DFT results

PBE gives NaLaPb2O6 (space group I-42m) (lattice parameters set to NaLaSn2O6 values) a hole mass (harmonic mean over directions) of 0.645 m_e.

PBE predicts that Na2TaNbO6 (space group P4/m) (biaxial ε∥ = +2%, (001) plane) (remark: doubtful) has a hole mass (harmonic mean over directions) of 1.694 m_e.

PBE predicts that Sc2GaAlO6 (space group P-6m2) has a hole mass (harmonic mean over directions) of 1.162 m_e.

PBEsol+SOC gives Ga4PAs3 (space group Amm2) (biaxial ε∥ = +3%, (001) plane) (remark: doubtful: the gap is so narrow that the bands may be inverted) a hole mass (harmonic mean over directions) of 0.048 m_e.

GFN1-xTB (tight binding) gives α-PbO2-type TiO2 (uniaxially strained by -0.5% along [001]) a hole mass (harmonic mean over directions) of 1.058 m_e, an energy relative to the unstrained cell of 0.149 meV/atom and a uniaxial stress, positive in tension of -1.141 GPa. In experiments on unstrained TiO2 (anatase, I41/amd), the hole mass is 0.8 m_e (298 K).

PBE predicts that HfTi3O8 (space group C2/m) (uniaxially strained by -0.8% along [001]) has a hole mass (harmonic mean over directions) of 2.983 m_e, an energy relative to the unstrained cell of 0.330 meV/atom and a uniaxial stress, positive in tension of -1.157 GPa.

AM05 predicts that ZnSiCl6 (space group P3) has a hole mass (harmonic mean over directions) of 3.685 m_e.

PBE gives GeSiO4 (space group C222_1) a hole mass (harmonic mean over directions) of 2.565 m_e.

GLLB-SC predicts that GaInN2 (space group P3m1) has a hole mass (harmonic mean over directions) of 0.234 m_e.

PBEsol predicts that InGa3Al2N6 (space group Cm) has a hole mass (harmonic mean over directions) of 0.592 m_e.

PBE+D3 predicts that Al3AsSb2 (space group P3m1) (biaxial ε∥ = -3%, (10-10) plane) (remark: doubtful: the gap is so narrow that the bands may be inverted) has a hole mass (harmonic mean over directions) of 0.195 m_e.

PBEsol gives ZnSiO3 (space group Imm2) (-1.2% uniaxial strain along [100]) a hole mass (harmonic mean over directions) of 0.978 m_e, an energy relative to the unstrained cell of 1.751 meV/atom and a uniaxial stress, positive in tension of -5.076 GPa.

PBE gives GeSi3 (space group Pm) a hole mass (harmonic mean over directions) of 0.178 m_e.

PW91 gives LaCuOS (space group P4/nmm) (biaxial ε∥ = +1.5%, (110) plane) a hole mass (harmonic mean over directions) of 0.847 m_e.

GLLB-SC gives Zn2HfGeO6 (space group R3) (at a pressure of 4 GPa) (remark: doubtful) a hole mass (harmonic mean over directions) of 3.852 m_e.

LAK predicts that PbMgSe2 (space group P3m1) (at a pressure of 2 GPa) has a hole mass (harmonic mean over directions) of 0.573 m_e.